Computed values

[MS2] Co2WAl (P4/mmm, tetragonal): N(E) within ~0.2 eV of E_F = 0.295 states/eV per atom, mean Fermi velocity ⟨v_F⟩ = 5.818 10⁵ m/s
[r2SCAN+rVV10] ZrSnSe4 (C2/m, monoclinic): N(E) within ~0.2 eV of E_F = 0.173 states/eV per atom
[DFT-LDA] ZrHf2Se4Te2 (P3m1): N(E) within ~0.2 eV of E_F = 0.221 states/eV per atom
[r2SCAN+D4] Ga2B3As3Sb2 (Imm2, orthorhombic): N(E) within ~0.2 eV of E_F = 0.044 states/eV per atom
[optB88-vdW] Y2Sb (P4/nmm, tetragonal): N(E) within ~0.2 eV of E_F = 0.802 states/eV per atom
[r2SCAN+SOC] VRu3 (Pm-3m): N(E) within ~0.2 eV of E_F = 1.112 states/eV per atom
[rSCAN] cupric oxide (CuO) (P42/mmc, tetragonal): N(E) within ~0.2 eV of E_F = 0.550 states/eV per atom, mean Fermi velocity ⟨v_F⟩ = 2.980 10⁵ m/s
[LDA (VWN)] Zr3NbCN3 (Amm2, orthorhombic): N(E) within ~0.2 eV of E_F = 0.329 states/eV per atom
[PBEsol+SOC] trigonal barium disilicide: N(E) within ~0.2 eV of E_F = 0.329 states/eV per atom, mean Fermi velocity ⟨v_F⟩ = 5.502 10⁵ m/s
[r2SCAN+rVV10+SOC] NbNiSi (P-62m, hexagonal): N(E) within ~0.2 eV of E_F = 0.745 states/eV per atom
[r2SCAN meta-GGA] RhAl6Ge2 (P-62m): N(E) within ~0.2 eV of E_F = 0.177 states/eV per atom
[optB88-vdW] TiNbAl2 (Fm-3m, cubic) (remark: doubtful): N(E) within ~0.2 eV of E_F = 0.976 states/eV per atom
[r2SCAN+D3(BJ)+SOC] Cu2ZrAs2 (P-3m1, trigonal): N(E) within ~0.2 eV of E_F = 0.140 states/eV per atom
[r2SCAN meta-GGA] Ti3RuCN3 (P4mm), on the lattice of Ti3NbCN3: N(E) within ~0.2 eV of E_F = 0.358 states/eV per atom
[DFT (PBEsol)] Ti4InO2S (P-6m2, hexagonal) (remark: doubtful: the average over energy may be far from the value at the Fermi level itself, and can even change the other way): N(E) within ~0.2 eV of E_F = 0.637 states/eV per atom
[HSE06 hybrid DFT] NiCu3 (Pm-3m, cubic): N(E) within ~0.2 eV of E_F = 0.345 states/eV per atom, mean Fermi velocity ⟨v_F⟩ = 7.156 10⁵ m/s